Computed values

* tetragonal Ta2Nb5 (I4/mmm, no. 139): DFT (PBEsol) formation energy 0.00 eV per atom
* CaWF6 (Fm-3m): DFT (r2SCAN) formation energy -3.07 eV per atom
* Pt4GeSi (P4mm): hybrid DFT (HSE06) formation energy -0.61 eV per atom
* tetragonal ordered NbSi0.75Ge0.25S (I-42m, no. 121): r2SCAN+rVV10 (remark: doubtful: it includes the strain energy of another functional's geometry) formation energy -0.79 eV per atom